First-principles data

Task: estimate the PBE0-D3(BJ)/SMD//B3LYP-D4 result for the aqueous Ge(OGeH₃)₂(OH)-OGeH₃ + HF₂⁻ reaction (Ge–O cleavage, GeO₂ cluster model) (1 M etchant, 3 more waters treated explicitly, associative channel) (remark: this method missed its lab check; no saddle was found, so a constrained structure stands in for it).
Answer: Gibbs energy of the third transition state relative to the separated reactants (Ge-O breaks, 25 °C) 35.9 kJ/mol

Q: What does r²SCAN+rVV10//rev-vdW-DF2 give for SiH₃N(CH₃)₂ at Ni-terminated Ni₂Si(100) (δ phase, b < a < c axis convention) precovered by 2.9 CH₂CHCH₂ per nm² (1.05 nm² of surface per periodic cell) (remark: the same calculation in rev-vdW-DF2 missed its lab check on clean surfaces; the layer rearranges into a higher form than its reference, and a lower one may exist; it may split as it lands; an adsorbed state may be short-lived)?
A: The change in adsorption energy from the clean surface (positive if weaker) is 0.92 eV.

Q: What does rev-vdW-DF2 give for CF2 adsorbed on bare TaC(100) (coverage 0.78 per nm², reacted: split into CF (on C and Ta) and F (on Ta), 1 C-F bond opened) (remark: the same calculation in r2SCAN+rVV10 missed its lab check; other products may be lower)?
A: The reactive adsorption energy from the gas (negative if exothermic) is -3.75 eV.

Q: What does LAK on r²SCAN geometries give for an In atom (bonded to 6 O; to 5 O without the defect; 2.72 Å from the defect) at interstitial H (charge -1; as a hydroxyl; nearest metals Zn at 2.5 Å, Zn at 2.6 Å, Zn at 2.6 Å, Ga at 2.7 Å and In at 2.7 Å) in amorphous phase of In-Ga-Zn-O with 2:1:3 cation stoichiometry (remark: such values missed their lab check, which had only other elements; a learned potential made the glass; it may ionize in a larger cell; metals trap two of the electrons, and in HSE06 such forms are almost never as stable as charge +1)?
A: The quadrupole coupling C_Q of ¹¹⁵In is 277 MHz.

Q: What does ωB97M(2) with measured sublimation enthalpies and rev-vdW-DF2's formation energy of the solid give for the reaction Co(iPr-dad)2(g) + Si2H6(g) → CoSi2(s) + 4 CH3CCH(g) + 4 HCN(g) + 9 H2(g) (iPr-dad: 1,4-diisopropyl-1,4-diazabutadiene) (remark: the same calculation in ωB97M-V missed its lab check)?
A: The reaction enthalpy at 298 K is 11.69 eV.

Q: What does ωB97M-V/C-PCM//B3LYP-D4 give for the conversion of SiF₃(Ge(SiH₃)₃) and H₂O into SiF₃(OH) and GeH(SiH₃)₃ in water (undissociated solutes at 1 mol L⁻¹ in pure water, no explicit solvent molecules) (remark: checked against only a few measurements)?
A: The Gibbs energy of reaction at 25 °C is -98.0 kJ/mol.

Q: What does r²SCAN give for interstitial C near the interface of Al2O3 on 4H-SiC(0001) (4.0 Å into the amorphous Al2O3 from interface 2, the C face, (000-1), of 4H-SiC against Al2O3, bonded to 1 Al + 2 O at charge +2, bonded to 5 Al at charge -4) (remark: one site in one model; a metastable level in HSE06; includes a wider rearrangement of the stack; not converged with the cell's size; the same calculation in HSE06 missed its lab check)?
A: The transition level above valence band of 4H-SiC (+1/0) is 0.11 eV.

Task: estimate the HSE result for an Au interstitial defect in tetragonal BTO (#99) (remark: the perfect host is probably unstable at 0 K; this charge state isn't settled).
Answer: distance from the Au atom to its nearest neighbour, O (charge +3) 1.97 Å and distance from the Au atom to its nearest neighbour, O (charge +1) 1.95 Å

Task: estimate the r²SCAN+rVV10 result for the reaction Ga(C2H5)3(g) + H* → Ga(C2H5)2* + C2H6(g) (exchange with a surface group; the molecule's C atom bonds to the surface group's H atom, and the rest of the molecule stays on the surface) at a surface P atom on H-covered GaP(001)-2×2 (one H on each dimer, 1.18 nm² cell).
Answer: C-H distance at the transition state (a bond that the reaction forms) 1.52 Å, Ga-C distance at the transition state (a bond that the reaction breaks) 2.17 Å, P-H distance at the transition state (a bond that the reaction breaks) 1.64 Å and lower bound on the transition state's imaginary frequency 938 cm-1

Q: What does r²SCAN+rVV10 give for Zn_4 on Mo(110)-(2×1)-O (0.5 ML, threefold hollow sites) (most favorable stacked or standing-up configuration)?
A: The shortest Zn-Zn distance within the cluster is 2.40 Å, the shortest distance to a surface O atom is 2.06 Å, the net Bader charge on the cluster is 0.89 e, the net Hirshfeld spin moment on the cluster is 0.0 μB and the adhesion energy against the free cluster frozen in this shape (positive if bound) is 4.97 eV.

Task: estimate the r²SCAN result for zinc(II) oxide (ZnO) (#186) (WZ, isotropic in-plane tensile strain in (101̄0), out-of-plane σ_zz = 0).
Answer: volume change (at 12% biaxial strain) 10.4 %

Q: What does HSE give for a defect pair of N incorporated on the O sublattice and Hf incorporated on the Al sublattice in rhombohedral perovskite LAO (charge-state-specific ground-state geometry) (remark: rough, as the host's stress is far from linear; not checked against measurements)?
A: The lowest principal value of the elastic dipole (positive if it expands the crystal) (charge +2, Fermi level at the valence band top) is 10.5 eV, the middle principal value of the elastic dipole (positive if it expands the crystal) (charge +2, Fermi level at the valence band top) is 26.5 eV and the highest principal value of the elastic dipole (positive if it expands the crystal) (charge +2, Fermi level at the valence band top) is 34.4 eV.

Task: estimate the r²SCAN+rVV10 result for tetragonal (P42/nmc) HfO2 with Sc on 6.25% of the cation sites and H on 3.12% of the anion sites (stress-free, one quasi-random Hf30Sc2O62H2 cell).
Answer: effective coordination number of H 2.1 and mean bond length of H 2.041 Å

Q: What does HISS give for a dangling bond on a Si atom back-bonded to three Si atoms, with F added, near the interface between HfSiO₄ and Si(001) (bottom interface Si(001)/HfSiO₄, no. 2, 0.6 Å on the Si side) (remark: one site in one model; the site was built around H, so may be tight; a lower structure may be missing; not checked against measurements)?
A: The binding energy (positive if bound) relative to a free F atom (charge 0 before and after) is 5.76 eV, the binding energy (positive if bound) relative to a free F atom (Fermi level at the VBM of Si) is 5.55 eV, the binding energy (positive if bound) relative to a free F atom (Fermi level at mid-gap of Si) is 5.76 eV and the binding energy (positive if bound) relative to a free F atom (Fermi level at the CBM of Si) is 5.56 eV.

Q: What does HSE give for Al on Sn's site next to In on Sn's site in rutile SnO2 (P42/mnm) (charge -1, spin 1/2, about Cs symmetry, nucleus: O with 1 Al at 1.95 Å and 2 Sn at 2.05 to 2.06 Å, 2.68 Å from the atom with the most spin, mean of 2 alike)?
A: The isotropic ¹⁷O hyperfine coupling a is -3.94 MHz, the axial ¹⁷O hyperfine coupling b (A∥ = a + 2b) is -5.01 MHz, the quadrupole coupling eQVzz/h of ¹⁷O is 5.65 MHz, the field-gradient asymmetry η is 0.38, the net spin on the atom (in its Voronoi cell) is 0.026 electrons and the net s spin on the atom (in its PAW sphere) is 0.001 electrons.

Task: estimate the LDA result for Hf₀.₅Zr₀.₅O₂:(La,P) in the polar Pca2₁ phase, on 3.12% and 3.12% of cation sites respectively (zero pressure, single Hf₁₅Zr₁₅LaPO₆₄ SQS realization, uniform (no nucleation or domain walls) switching through the tetragonal phase) (remark: not checked against measurements).
Answer: switching barrier 27.3 meV per formula unit, energy of the reversed state relative to the start, with the dopants left in place -5.8 meV per formula unit and spontaneous polarization (half the charge switched along c) 44.1 μC/cm²